PbNiLu in P-62m, at the r2SCAN equilibrium geometry
functional: LAK + Boltzmann transport with a constant mean free path
remark: not checked against measurements
transverse orbital magnetoresistance Δρ/ρ at Bλ = 100 T nm (averaged over three axes): 1.3 %
transverse orbital magnetoresistance Δρ/ρ at Bλ = 1000 T nm (averaged over three axes): 40 %
orbital Δρ/ρ (B ∥ I, three-axis average, Bℓ = 100 T nm): 0.60 %
orbital Δρ/ρ (B ∥ I, three-axis average, Bℓ = 1000 T nm): 15 %

a-Ga2O3, O atom (bonded to 3 Ga; 3.67 Å from the defect) at interstitial H (charge -1; as a hydroxyl; nearest metals Ga at 2.4 Å, Ga at 2.6 Å, Ga at 2.7 Å, Ga at 2.8 Å and Ga at 2.9 Å)
functional: LAK on r2SCAN geometries
remark: such values missed their lab check; a learned potential made the glass; metals trap two of the electrons, and in HSE06 such forms are almost never as stable as charge +1; includes a lasting rearrangement of the glass
¹⁷O QCC (C_Q): 4.71 MHz

gas-phase reaction SiMe(NMe2)3 + NH3 → SiMe(NH2)(NMe2)2 + HNMe2
functional: transition-state theory on PBE0-D3(BJ)
remark: not checked against measurements; the barrier from the reactants' complex may be much higher
log10 of the reaction frequency per molecule (s⁻¹) in 100 Pa of co-reactant at 200 °C: -14.5
log10 of the reaction frequency per molecule (s⁻¹) in 100 Pa of co-reactant at 300 °C: -11.6
log10 of the reaction frequency per molecule (s⁻¹) in 100 Pa of co-reactant at 400 °C: -9.6

dissociative electron attachment to gas-phase NbF5(CO) yielding NbF4(CO)⁻ + F
functional: B2GP-PLYP-D3(BJ)//ωB97X-D3(BJ)
remark: not checked against measurements
thermodynamic threshold energy at 0 K: 3.10 eV

amorphous InGaZnO4, O atom (bonded to 2 In and 1 Ga; 2.78 Å from the defect) at an O vacancy holding two H (charge 0; as two H on metals; the missing O was bonded to 3 In and 1 Zn; nearest metals In at 2.1 Å, In at 2.3 Å, Zn at 2.3 Å, In at 2.4 Å and Zn at 2.9 Å)
functional: DFT-r2SCAN
remark: such values missed their lab check; a learned potential made the glass; includes a lasting rearrangement of the glass
¹⁷O QCC (C_Q): 3.31 MHz
asymmetry parameter η of the electric field gradient tensor: 0.12

V_O in a-In2O3, averaged over sites
functional: DFT-HSE06
remark: a learned potential made the glass; probably too shallow; leaves out levels buried in the valence band, so may be too shallow; some of its traps are shallow in r2SCAN, and may ionise in a larger cell
filled Kohn-Sham defect level relative to the conduction band minimum, charge 0: -0.65 eV

a 4-atom Au cluster on bare Ge(100), with buckled dimers (p(2×2)), unreacted with the surface
functional: HSE06+D3(BJ)//r2SCAN+rVV10
remark: the same calculation in r2SCAN+rVV10 missed its lab check; rests on an intact structure that is metastable against reacting with the surface; the flat form isn't level
energy of the heaped or upright form less the flat-lying form: 0.59 eV

pristine (0001) facet of α-phase Al2O3, reacted SiH2I2 (split into SiH (on O), H (on Al) and 2 × I (on Al)), at a coverage of 0.73/nm²
functional: r2SCAN on r2SCAN+rVV10 geometries
remark: other products may be lower
change in vacuum level on adsorption (after minus before): 1.73 eV

gaseous SiMe3(NHMe), name: trimethyl(methylamino)silane
functional: ωB97M-V without VV10//ωB97X-D3(BJ)
remark: not checked against measurements
mean electronic polarisability at zero frequency: 12.7 Å3

sinoite (Si2ON2), Cr at an interstitial site (Cr_{i})
functional: DFT-HSE06
distance between Cr and its nearest neighbor O in the +2 charge state: 2.11 angstrom
distance between Cr and its nearest neighbor O in the +1 charge state: 2.25 angstrom
distance between Cr and its nearest neighbor O in the -1 charge state: 2.28 angstrom
distance between Cr and its nearest neighbor N in the -3 charge state: 2.01 angstrom

a-SiO2 surface, OH coverage 4.1 nm⁻², reaction OH* + aniline → NHPh* + H2O (surface group's replacement), periodic surface cell, 1.45 nm²
functional: r2SCAN+rVV10
remark: not checked against measurements; one patch of a glass that a learned potential made
adsorption energy before reaction (negative if bound): -1.13 eV
ΔE_rxn from the separated reactants to the separated products: 0.39 eV
E(separated products, best site found) − E(separated reactants): 0.16 eV
pre-desorption reaction energy, from separated reactants to adsorbed products: -0.11 eV
E_des of the gaseous product: 0.51 eV

gas-phase ligand exchange Al(CH3CH(CH3)O)(CH3)2 + AlH3 → AlH(CH3CH(CH3)O)(CH3) + AlH2(CH3)
functional: collision-limit rate theory on ωB97M-V//ωB97X-D3(BJ)
remark: not checked against measurements; no saddle was found, and the real rate may be far lower; the pair may be trapped as a complex
log10 k∞ at 100 °C (upper limit, k∞ in cm³ molecule⁻¹ s⁻¹): -9.5
log10 k∞ at 200 °C (upper limit, k∞ in cm³ molecule⁻¹ s⁻¹): -9.4
log10 k∞ at 300 °C (upper limit, k∞ in cm³ molecule⁻¹ s⁻¹): -9.4
log10 k∞ at 400 °C (upper limit, k∞ in cm³ molecule⁻¹ s⁻¹): -9.3

the reaction Rh(CH2CHCH2)2(CH2CCH2)* → Rh(CH2CHCH2)2* + CH2CCH2* on Si-terminated MnP-type RhSi(011) (axes b < a < c)
functional: rev-vdW-DF2
remark: this method puts whole depositions too far uphill
ΔE_rxn (species adsorbed separately): -0.63 eV

Si(001) with an overlayer of Si4O5N2, Si atom (bonded to 2 O at 1.62 to 1.66 Å and 2 Si at 2.38 to 2.50 Å; 0.5 Å into the Si from the interface) in a stack
functional: PBEsol ΔSCF on HSE06 geometries
remark: atoms' shifts narrowly missed their lab check; one small model of the interface; the frozen core made Si's shifts 12% too large in test molecules
Si 2p BE shift (reference: mean Si⁰ peak position inside the Si layer): 1.97 eV
Si 2p binding-energy shift in the initial-state approximation, referenced to the mean line inside the silicon: 1.40 eV
final-state part of the Si 2p CLS (vs. Si interior mean): 0.57 eV

rutile-phase TiO2 with 1 substitutional Hf on the Ti sublattice per 16-formula-unit supercell, stress-free, space group Fmmm, the ideal rutile cell's axes a ≤ b, single domain at 0 K and fixed strain
functional: DFT (LDA)
remark: the same calculation in r2SCAN+rVV10 missed its lab check; functionals disagree on whether it's polar; undoped rutile TiO2 comes out much too soft
effective k value along b over ±1 MV/cm: 189
P(1 MV/cm) − P(0) along b: 16.69 μC/cm2
b-axis energy storage density (ESD) at 1 MV/cm: 7.22 J/cm³

RuSi in Pm-3m, freestanding 0.44-nm-thick (100)-oriented thin film, conduction along [010] at 300 K, 3 layers of atoms, each face ending in silicon
functional: PBEsol on rescaled r2SCAN geometries
remark: not checked against measurements
ballistic-limit G/W: 5.19 G₀/nm
ballistic conductance normalised to cross-sectional area: 0.922 ×10¹⁵ S/m²
Sharvin conductance per unit area relative to the bulk value: 2.03
conductivity relative to bulk at the same constant relaxation time: 1.22